Simulation summary

crystal; case; functional; remark; Zn 1s binding energy shift without final-state effects, relative to the Zn average in the defect-free film [eV]; defect-induced initial-state shift in the Zn 1s binding energy of the same atom [eV]
reduced-density amorphous InGaZnO4 (ρ = 4.75 g cm⁻³); "Zn atom (bonded to 3 O; 3.20 Å from the defect) at interstitial H (charge +1; as a hydroxyl; nearest metals Ga at 2.4 Å, Zn at 2.5 Å, Zn at 2.7 Å, Zn at 2.7 Å and Zn at 3.2 Å)"; DFT (r2SCAN); "not checked against measurements; a learned potential made the glass; without the cell's charged background, about 0.2 eV higher per unit of positive charge; with the core hole its sign may differ"; 0.32; 0.08